Calculated properties

SrPdNiZn in R3m | HISS+SOC | theoretical band gap: 0.00 eV